DFT results

Task: estimate the GFN1-xTB (tight binding) result for monoclinic AlGa2As3 in Cm.
Answer: bulk modulus 59 GPa